First-principles data

Calculations on Hf4ZnGaN2 (P-6m2, No. 187) with DFT (r2SCAN) yield a shear modulus of 105 GPa, a Young's modulus of 259 GPa, a Poisson ratio of 0.23, a density of 11.8 g/cm³, a hydrostatic bulk modulus of 163 GPa and a universal anisotropy index of 0.10.

Calculations on La6ZnGa5 (Immm, No. 71) with DFT (r2SCAN) yield a shear modulus of 29.5 GPa, a Young's modulus of 74.9 GPa, a Poisson ratio of 0.27, a density of 6.43 g/cm³, a hydrostatic bulk modulus of 54.7 GPa and a universal anisotropy index of 0.84.

With DFT (r2SCAN), we obtain for Sc4Pt2Ag (R-3m, No. 166) a shear modulus of 31.4 GPa, a Young's modulus of 85.9 GPa, a Poisson ratio of 0.37, a density of 8.03 g/cm³, a hydrostatic bulk modulus of 109 GPa and a universal anisotropy index of 0.41.

With DFT (r2SCAN), we obtain for V3GeN (Cmcm) a shear modulus of 84.4 GPa, a Young's modulus of 223 GPa, a Poisson ratio of 0.32, a density of 6.78 g/cm³, a hydrostatic bulk modulus of 204 GPa and a universal anisotropy index of 1.3.

Calculations on Cu2Cr3HfSe8 (R-3m, No. 166) with DFT (r2SCAN) yield a shear modulus of 29.9 GPa, a Young's modulus of 79.6 GPa, a Poisson ratio of 0.33, a density of 6.22 g/cm³, a hydrostatic bulk modulus of 78.1 GPa and a universal anisotropy index of 0.03.

With DFT (r2SCAN), we obtain for Hf4Ni3Rh (Pmm2, No. 25) a shear modulus of 33.0 GPa, a Young's modulus of 92.8 GPa, a Poisson ratio of 0.41, a density of 12.5 g/cm³, a hydrostatic bulk modulus of 164 GPa and a universal anisotropy index of 8.7.

Calculations on Y6Mg23Sb (Fm-3m, No. 225) with DFT (r2SCAN) yield a shear modulus of 21.0 GPa, a Young's modulus of 54.5 GPa, a Poisson ratio of 0.30, a density of 2.73 g/cm³, a hydrostatic bulk modulus of 44.6 GPa and a universal anisotropy index of 2.4.

Calculations on trititanium pentaoxide (P1, No. 1) with r2SCAN+U yield a shear modulus of 65.6 GPa, a Young's modulus of 175 GPa, a Poisson ratio of 0.34, a density of 3.92 g/cm³, a hydrostatic bulk modulus of 179 GPa and a universal anisotropy index of 0.73. When Ti3O5 (C2/m) is measured, the density is 4.24 g/cm³ (298 K).